Computed values

| Formula | Case | Method | Remark | Smallest bonded Ru–Ru distance [Å] | Maximum Ru–Ru bond length [Å] | Substrate–adsorbate bond distance d(Ru–B) [Å] | Substrate–adsorbate bond distance d(Ru–Cl) [Å] |
|---|---|---|---|---|---|---|---|
| clean Ru(0001) surface | surface Ru atom (bonded to 9 Ru, and to B and Cl of the adsorbate; 0.1 Å above the adsorbate-free surface's top heavy atom; one of 3 alike) beside the adsorbed product of the step BCl3 → BCl2* + Cl*, adsorption density 0.99 nm⁻² | r2SCAN+rVV10 | the product may have lower forms | 2.59 | 2.84 | 2.19 | 2.49 |